DFT results

[DFT (r2SCAN)] Cu in Fm-3m, #225, W_Cu-C_i pair, 108-site supercell, pair separation 4.09 Å, 1 common host neighbor, C coordinated by 6 Cu: relaxation volume difference ΔΩ_rel (pair minus sum of isolated defects) = 0.2 Å^3, greatest distance moved by a host atom = 0.16 angstrom, Bader charge on W = 0.55 e, shortest W-Cu interatomic distance = 2.54 angstrom, W off-site displacement = 0.03 angstrom, Bader charge on C = -0.94 e